Computed values

TiBrCl (P4/nmm)
functional: PBE
remark: without LO-TO splitting
highest Γ-point phonon frequency: 221 cm^-1

monoclinic ordered Al1.5Ga0.5P0.5Sb0.5Bi (#8)
functional: PBEsol
theoretical density: 5.379 g/cc
mean nearest-neighbour distance: 2.516 Å
cell length a: 8.566 Å
lattice parameter b: 8.566 Å
cell parameter along the c axis: 7.428 Å
lattice parameter β (conventional cell): 125.2 °

alpha-Zr (P63/mmc), (10-11) surface, 14.8 Å film
functional: PET-MAD-S 1.6 (machine-learned potential)
surface formation energy: 1.77 J/m2
lab value: Zr (α (hcp), P63/mmc): mean surface energy = 1.9 J/m²

(100) tetragonal PdAu surface (#129), d_slab = 4.3 Å
functional: LDA
computed energy gap: 0.00 eV

tetragonal TiNbO4 (#119)
functional: PBE
magnetization M: 0.10 μB per atom

PdPt3GeSi3 (Pm)
functional: PET-MAD-S 1.6 (machine-learned potential)
average volume per atom: 15.4 A^3/atom

tetragonal NbS2 (niobium disulphide) (#136), (001) facet, d_slab = 8.2 Å
functional: LDA
vacuum work function: 5.01 eV

Mn2P2SeS5, sheet
functional: PBEsol
remark: not the ground state
mean nearest-neighbour distance: 2.157 Å
thickness between the outermost atoms: 3.346 Å
lattice parameter b: 10.38 Å
mean nearest-neighbour distance of Se: 2.195 Å
mean nearest-neighbour distance of S: 2.043 Å

BaSrAl7Ge (P4mm), neutral O interstitial, 30-atom cell, from the pure elements
functional: PBE
formation energy: -4.05 eV

(110) orthorhombic Co2PdNi surface (#47), d_slab = 6.2 Å
functional: PBE
magnetization M: 1.20 μB per atom

trigonal Pb3Sn2GeP6 (#157)
functional: r2SCAN+D3(BJ)
remark: doubtful: the cell and its end members may not have kept one structure
PbSnP2–PbGeP2 mixing energy (P3m1 endmembers as reference): -4.076 meV per atom

(10-10) trigonal In6PN5 surface (#157), d_slab = 5.5 Å
functional: r²SCAN
EA: 4.28 eV